Within a model fitted to full electron-phonon transport (PBEsol, on bands fitted to HSE06's), aluminium monotelluride (AlTe) in P3̄m1, no. 164 (carriers: electrons) is found to have an n-type PF_max of 11 μW/(cm K²).